Computed values

| Formula | Space group | Case | Theory | Remark | Result |
|---|---|---|---|---|---|
| Cr2Al4SiB2 | Cmmm | - | r2SCAN | - | largest local moment 0.60 μB; saturation magnetisation μ_0M_s 0.00 T; absolute value of the spin polarization at EF 0.00 %; min(E_non-FM) − EFM -9 meV per magnetic atom |
| BaCd2Sb2 | Pnma | temperature: 600, bands: hse06, carriers: electrons, doping: 19 | AMSET without the carriers' screening of phonons (r2SCAN's bands fitted to HSE06's, with spin-orbit coupling) | - | Seebeck coefficient calculated with AMSET at 600 K and an electron concentration of 10¹⁹ cm⁻³ -315 μV/K; maximum n-type power factor at 600 K (AMSET) 20.9 μW/(cm K²); (S²σ)_max along the best-performing axis (n-type, T = 600 K, AMSET) 50.1 μW/(cm K²); thermoelectric power factor (PF) anisotropy ratio, best/worst axis, with electron doping optimised for the best axis (AMSET, T = 600 K) 8.4; maximum figure of merit zT under electron doping at 600 K using an assumed lattice thermal conductivity 0.76 |
| NaRuO2 | C2/m | - | r2SCAN | the magnetic order is undecided | magnetic moment per atom 0.25 μB/atom |
| Sc3HfTiN5 | R3m | - | PBEsol | - | modulus of rigidity 183 GPa; Young's modulus 438 GPa |
| Cs6MnHfO6 | P21 | - | r2SCAN+U | - | bulk modulus K 31 GPa |
| Li12Mg5Al12 | I-43m | - | r2SCAN | - | principal plasma energy ratio ħω_p,mid/ħω_p,max 1; flat-surface absorptance averaged over the solar spectrum 34 %; light transmittance τv of a layer of thickness 10 nm under daylight illumination 12 %; plasmonic figure of merit −ε′/ε″ at 250 nm 2.30; optical reflectivity at a wavelength of 250 nm 75 %; polarization contrast in reflectance at 250 nm 0 points |
| DyZnGa | P-6m2 | - | r2SCAN | - | ΔEf -0.67 eV/atom |
| CdAs2 | Pna21 | (100) surface | r2SCAN | - | ionisation energy 4.77 eV |